crystal & symmetry & theory & result \\
\hline
PtZnSn & F$\bar{4}$3m, cubic & r2SCAN meta-GGA & Sn 5p orbital occupancy per atom 3.0; normalized first moment of the occupied Sn 5p projected density of states about E$_F$ -3.56 eV \\
NaCuTiSeS$_2$ & Cmcm, orthorhombic & r2SCAN meta-GGA & Cu 3d orbital occupancy per atom 9.6; normalized first moment of the occupied Cu 3d projected density of states about E$_F$ -3.18 eV; Ti 3d orbital occupancy per atom 2.7; normalized first moment of the occupied Ti 3d projected density of states about E$_F$ -3.40 eV; Se 4p orbital occupancy per atom 4.8; normalized first moment of the occupied Se 4p projected density of states about E$_F$ -3.61 eV \\
V$_6$C$_2$N & P$\bar{3}$m1, trigonal & r2SCAN meta-GGA & V 3d orbital occupancy per atom 3.8; normalized first moment of the occupied V 3d projected density of states about E$_F$ -2.33 eV; C 2p orbital occupancy per atom 3.3; normalized first moment of the occupied C 2p projected density of states about E$_F$ -4.62 eV; N 2p orbital occupancy per atom 4.1; normalized first moment of the occupied N 2p projected density of states about E$_F$ -6.16 eV \\
Sr3Ir2In3 & C2/m & r2SCAN meta-GGA & Ir 5d orbital occupancy per atom 8.2; normalized first moment of the occupied Ir 5d projected density of states about E$_F$ -2.50 eV; In 5s orbital occupancy per atom 1.5; normalized first moment of the occupied In 5s projected density of states about E$_F$ -5.31 eV; In 5p orbital occupancy per atom 2.5; normalized first moment of the occupied In 5p projected density of states about E$_F$ -1.79 eV \\